r2SCAN meta-GGA gives Ni7Ge3 [C2/m, monoclinic] a bulk modulus K of 192 GPa.

r2SCAN meta-GGA gives IrMoHf2 [Fm-3m, cubic] a bulk modulus K of 201 GPa.

r²SCAN+U predicts that SrMgCrP2O8 [P-1, triclinic] has a bulk modulus K of 90 GPa.

r2SCAN meta-GGA predicts that RhCaBa3O6 [R-3c, rhombohedral] has a bulk modulus K of 103 GPa.

r2SCAN meta-GGA predicts that CaCo2GeP [I4mm] has a bulk modulus K of 100 GPa.

r2SCAN meta-GGA gives GaPd3Ca2Ge4 [P-4m2, tetragonal] a bulk modulus K of 92 GPa.

r2SCAN meta-GGA predicts that C14 Fe2Sc has a bulk modulus K of 112 GPa.

r2SCAN meta-GGA predicts that Rh5WMg4 [P4/mmm, tetragonal] has a bulk modulus K of 144 GPa.

r²SCAN+rVV10 predicts that CO2 phase I has a bulk modulus K of 13 GPa. Experimentally, it has a bulk modulus of 6.35 GPa (150 K, adiabatic).

r2SCAN meta-GGA predicts that Ru3WV2 [P4/mmm, tetragonal] has a bulk modulus K of 287 GPa.

r2SCAN meta-GGA gives Al4Rh5Ta [P4/mmm, tetragonal] a bulk modulus K of 226 GPa.

r2SCAN meta-GGA predicts that Be17Ta2 [R-3m, rhombohedral] has a bulk modulus K of 148 GPa.